Calculated properties

## tetragonal Ga₂ZnGeN₄ [I4̄2m, #121], (001) plane strained biaxially by +4.5%
DFT (PBEsol) results
energy relative to the unstrained cell: 31.13 meV/atom
mean in-plane stress, positive in tension: 9.435 GPa

## tetragonal Zn₃Mg₂O₅ [I4̄m2, #119], (001) plane strained biaxially by -2%
PET-OMat-S+D3(BJ) (machine-learned potential) results
energy relative to the unstrained cell: 3.441 meV/atom
mean in-plane stress, positive in tension: -2.344 GPa

## SnGe6Si [I-4], +3% biaxial strain in the (001) plane, other dimensions held
hybrid DFT (HSE06) results
energy relative to the unstrained cell: 22.18 meV/atom
mean in-plane stress, positive in tension: 4.870 GPa

## zinc-blende GaAs [F4̄3m, #216], +4.5% strain applied along the [001] axis
GFN1-xTB (tight binding) results
energy relative to the unstrained cell: 8.750 meV/atom
uniaxial stress, positive in tension: 2.706 GPa

## orthorhombic InScY₂N₄ [Cmmm, #65], -3% strain applied along the [010] axis
rVV10 results
energy relative to the unstrained cell: 9.112 meV/atom
uniaxial stress, positive in tension: -7.135 GPa

## rhombohedral Ca₂Sr₆N₄Se [R3m, #160], (0001) plane strained biaxially by +0.8%
r2SCAN+D4 results
energy relative to the unstrained cell: 0.822 meV/atom
mean in-plane stress, positive in tension: 0.610 GPa

## rhombohedral AlBAs₂ [R3m, #160], (0001) plane strained biaxially by +2%
vdW-DF-cx results
energy relative to the unstrained cell: 8.132 meV/atom
mean in-plane stress, positive in tension: 3.429 GPa

## orthorhombic Zn₂Cd₃Se₂Te₃ [Imm2, #44], (010) plane strained biaxially by -1%
DFT (LDA) results
energy relative to the unstrained cell: 1.526 meV/atom
mean in-plane stress, positive in tension: -0.864 GPa